Simulation summary

According to PET-OMat-S (machine-learned potential), Zr substituting for Ti (site 1 of 2) in HfTi2Cr2N5 (space group R3m) (1 in 8) has an energy of substitution of 0.22 eV. According to PET-MAD-S 1.6 (machine-learned potential), Sr at the Ba position in Ba2Cu6P3 (space group P-62m) (1/6 substitution) has an energy of substitution of 0.16 eV.